Computed values

La2Ni3Si6 [Cmmm] / r²SCAN / plasma frequency ω_p 3.88 eV / rms electron group velocity at E_F 6.10 ×10⁵ m/s / ρ_0λ product 21.9 ×10⁻¹⁶ Ω m² / lowest free-carrier plasma energy 2.01 eV / ħω_p (max) 4.54 eV / ρ_0λ along the best axis 15.6 ×10⁻¹⁶ Ω m²
Nb4InC2As [P-6m2] / r²SCAN / plasma frequency ω_p 4.14 eV / rms electron group velocity at E_F 4.91 ×10⁵ m/s / ρ_0λ product 15.0 ×10⁻¹⁶ Ω m² / lowest free-carrier plasma energy 2.56 eV / ħω_p (max) 4.73 eV / ρ_0λ along the best axis 11.6 ×10⁻¹⁶ Ω m²
Rh3Zn7 [C2/m] / r²SCAN / plasma frequency ω_p 4.79 eV / rms electron group velocity at E_F 6.75 ×10⁵ m/s / ρ_0λ product 15.5 ×10⁻¹⁶ Ω m² / lowest free-carrier plasma energy 3.73 eV / ħω_p (max) 5.60 eV / ρ_0λ along the best axis 11.8 ×10⁻¹⁶ Ω m²
Sc3TaIr4 [I4/mmm] / r²SCAN / plasma frequency ω_p 5.23 eV / rms electron group velocity at E_F 5.48 ×10⁵ m/s / ρ_0λ product 10.2 ×10⁻¹⁶ Ω m² / lowest free-carrier plasma energy 2.02 eV / ħω_p (max) 6.24 eV / ρ_0λ along the best axis 7.25 ×10⁻¹⁶ Ω m²
Mg4ScS5 [I4/mmm] / r²SCAN / plasma frequency ω_p 2.58 eV / rms electron group velocity at E_F 5.24 ×10⁵ m/s / ρ_0λ product 41.4 ×10⁻¹⁶ Ω m² / lowest free-carrier plasma energy 0.43 eV / ħω_p (max) 3.14 eV / ρ_0λ along the best axis 27.9 ×10⁻¹⁶ Ω m²
SrCaAu2 [Amm2] / r²SCAN / plasma frequency ω_p 4.34 eV / rms electron group velocity at E_F 5.42 ×10⁵ m/s / ρ_0λ product 16.4 ×10⁻¹⁶ Ω m² / lowest free-carrier plasma energy 3.88 eV / ħω_p (max) 5.13 eV / ρ_0λ along the best axis 13.0 ×10⁻¹⁶ Ω m²
ScTiNiSi2 [C2/m] / r²SCAN / plasma frequency ω_p 2.91 eV / rms electron group velocity at E_F 3.28 ×10⁵ m/s / ρ_0λ product 20.0 ×10⁻¹⁶ Ω m² / lowest free-carrier plasma energy 2.58 eV / ħω_p (max) 3.26 eV / ρ_0λ along the best axis 15.6 ×10⁻¹⁶ Ω m²
Hf2TiRh9 [P4/mmm] / r²SCAN / plasma frequency ω_p 5.50 eV / rms electron group velocity at E_F 4.61 ×10⁵ m/s / ρ_0λ product 8.24 ×10⁻¹⁶ Ω m² / lowest free-carrier plasma energy 5.09 eV / ħω_p (max) 5.70 eV / ρ_0λ along the best axis 7.64 ×10⁻¹⁶ Ω m²
BaAu12Ga6 [R-3m] / r²SCAN / plasma frequency ω_p 4.70 eV / rms electron group velocity at E_F 7.32 ×10⁵ m/s / ρ_0λ product 17.2 ×10⁻¹⁶ Ω m² / lowest free-carrier plasma energy 4.56 eV / ħω_p (max) 4.98 eV / ρ_0λ along the best axis 15.7 ×10⁻¹⁶ Ω m²
Sr2MgRh4Sb3 [P-4m2] / r²SCAN / plasma frequency ω_p 3.22 eV / rms electron group velocity at E_F 3.68 ×10⁵ m/s / ρ_0λ product 19.0 ×10⁻¹⁶ Ω m² / lowest free-carrier plasma energy 2.70 eV / ħω_p (max) 3.45 eV / ρ_0λ along the best axis 16.8 ×10⁻¹⁶ Ω m²
Ca3Mg4Au4 [Immm] / r²SCAN / plasma frequency ω_p 4.00 eV / rms electron group velocity at E_F 5.72 ×10⁵ m/s / ρ_0λ product 19.6 ×10⁻¹⁶ Ω m² / lowest free-carrier plasma energy 3.33 eV / ħω_p (max) 4.70 eV / ρ_0λ along the best axis 15.1 ×10⁻¹⁶ Ω m²
D03 Fe3Si / r²SCAN / plasma frequency ω_p 6.29 eV / rms electron group velocity at E_F 4.94 ×10⁵ m/s / ρ_0λ product 7.02 ×10⁻¹⁶ Ω m² / transport spin polarization 53 %
Ag6IrCl12 [R-3] / r2SCAN+rVV10 / plasma frequency ω_p 1.19 eV / rms electron group velocity at E_F 1.58 ×10⁵ m/s / ρ_0λ product 59.7 ×10⁻¹⁶ Ω m² / lowest free-carrier plasma energy 0.53 eV / ħω_p (max) 1.40 eV / ρ_0λ along the best axis 43.9 ×10⁻¹⁶ Ω m²
Sc8RuZn2 [C2/m] / r²SCAN / plasma frequency ω_p 1.82 eV / rms electron group velocity at E_F 2.22 ×10⁵ m/s / ρ_0λ product 35.2 ×10⁻¹⁶ Ω m² / lowest free-carrier plasma energy 1.59 eV / ħω_p (max) 1.94 eV / ρ_0λ along the best axis 30.3 ×10⁻¹⁶ Ω m²
LaBi3 [Pm-3m] / r2SCAN+rVV10 / plasma frequency ω_p 6.54 eV / rms electron group velocity at E_F 9.63 ×10⁵ m/s / ρ_0λ product 11.6 ×10⁻¹⁶ Ω m²
Mg2NiP [Amm2] / r²SCAN / plasma frequency ω_p 4.82 eV / rms electron group velocity at E_F 5.98 ×10⁵ m/s / ρ_0λ product 13.7 ×10⁻¹⁶ Ω m² / lowest free-carrier plasma energy 3.32 eV / ħω_p (max) 6.29 eV / ρ_0λ along the best axis 8.72 ×10⁻¹⁶ Ω m²